Computed values

We ran rev-vdW-DF2 on an ordered monolayer of the alcohol C8H18O (R-OH → RO* + ½ H2, R = octyl) on clean aluminum (111) surface (grafting density 4.15 molecules/nm², 2 per simulation cell) (remark: not checked against measurements) and found that its bare-substrate work function is 4.24 eV.
When an ordered monolayer of the phosphonic acid C11H26NO3P (R-PO(OH)2 → RPO3H* + ½ H2, R = 11-aminoundecyl) on clean iridium (111) surface (grafting density 4.49 molecules/nm², 2 per simulation cell) is calculated with BEEF-vdW on rev-vdW-DF2 geometries (remark: not checked against measurements), the bare-substrate work function is 5.72 eV.